{"formula": "InGaTe3 (indium gallium telluride)", "sg": "R3c", "xc": "PBEsol", "remark": "doubtful: it includes the strain energy of another functional's geometry", "heat of formation [eV per atom]": -0.14}
{"formula": "ordered Hf0.5Zr0.5N", "sg": "P4/mmm", "xc": "RPBE", "heat of formation [eV per atom]": -1.55}
{"formula": "Cs3BiSbBr9", "sg": "P3m1", "xc": "r2SCAN", "remark": "doubtful: it includes the strain energy of another functional's geometry", "heat of formation [eV per atom]": -1.51}
{"formula": "cubic AlLaO3", "sg": "Pm-3m", "xc": "r²SCAN+rVV10", "heat of formation [eV per atom]": -3.76, "experiment": "La2Al2O6 (R-3c): formation enthalpy -3588 kJ/mol (298 K)"}